Simulation summary

TaSnPtS6 in P1, Nb substituting for Ta, 1 in 4 / DFT (r2SCAN) (remark: doubtful: the cells may differ in a second way, such as a distortion that only some of them made, so their differences needn't come from the stated change) / density of electronic states g(E) within roughly 0.4 eV on either side of the Fermi level 0.229 states/eV per atom
MgSc3Ni2 in P4/mmm, tetragonal, Ca at the Mg position (CaMg), 11.1% Ca / DFT (r2SCAN) / density of electronic states g(E) within roughly 0.4 eV on either side of the Fermi level 0.700 states/eV per atom
Hf2FeSi2 in C2/m, monoclinic, neutral interstitial He atom (He(i)), 30-atom cell / r2SCAN-L / density of electronic states g(E) within roughly 0.4 eV on either side of the Fermi level 0.531 states/eV per atom
pyrochlore yttrium iridate, Sb at the Ir position (SbIr), 1 in 8 / DFT (r2SCAN) / density of electronic states g(E) within roughly 0.4 eV on either side of the Fermi level 0.355 states/eV per atom
SrPd12 in Immm, orthorhombic, Cu at the Pd position (CuPd) (site 2 of 3), 1 in 24 / DFT (PBEsol) (remark: doubtful: it relaxed to a cell whose proportions differ from the given one's by over 8%) / density of electronic states g(E) within roughly 0.4 eV on either side of the Fermi level 1.253 states/eV per atom
Ir3NiSi2 in P-4m2, tetragonal, Ge at the Si position (GeSi), 1 in 8 / DFT (r2SCAN) / density of electronic states g(E) within roughly 0.4 eV on either side of the Fermi level 0.575 states/eV per atom
CoNi2Sn4 in R-3m / DFT (PBEsol) / density of electronic states g(E) within roughly 0.4 eV on either side of the Fermi level 0.567 states/eV per atom
ScNi2Ga in Fm-3m, Li substituting for Sc, 1 in 8 / r2SCAN+rVV10 / density of electronic states g(E) within roughly 0.4 eV on either side of the Fermi level 0.640 states/eV per atom
Ga4PBiSb2 in P-42m, tetragonal / PBEsol+D3(BJ) / density of electronic states g(E) within roughly 0.4 eV on either side of the Fermi level 0.066 states/eV per atom / ΔE_mix vs. P-43m Ga4PBi3 and P-43m Ga4PSb3 3.962 meV/atom
SrFeB in P4/nmm, tetragonal, Na at the Sr position (NaSr), 1 in 8 / DFT (PBEsol) / density of electronic states g(E) within roughly 0.4 eV on either side of the Fermi level 0.767 states/eV per atom / DOS spin polarization near EF -27.36 % / total spin moment per cell 6.113 μB / largest atomic spin magnetic moment 0.742 μB
MgYCoCu3 in R3m, rhombohedral / LAK / density of electronic states g(E) within roughly 0.4 eV on either side of the Fermi level 0.621 states/eV per atom
HfIn2 in P4/mmm, tetragonal, Sn at the In position (SnIn), 1 in 16 / hybrid DFT (HSE06) / density of electronic states g(E) within roughly 0.4 eV on either side of the Fermi level 0.553 states/eV per atom
TaSn4S6Se4 in P3m1 / DFT (r2SCAN) / density of electronic states g(E) within roughly 0.4 eV on either side of the Fermi level 0.171 states/eV per atom
MnFe2Ni in P4mm / DFT (r2SCAN) / density of electronic states g(E) within roughly 0.4 eV on either side of the Fermi level 0.784 states/eV per atom / DOS spin polarization near EF -12.63 % / largest atomic spin magnetic moment 3.027 μB
Sr2Ir3PtGa4 in P-4m2 / DFT (PBEsol) / density of electronic states g(E) within roughly 0.4 eV on either side of the Fermi level 0.378 states/eV per atom
CaLaCo4Ge4 in P4/mmm / DFT (r2SCAN) / density of electronic states g(E) within roughly 0.4 eV on either side of the Fermi level 0.632 states/eV per atom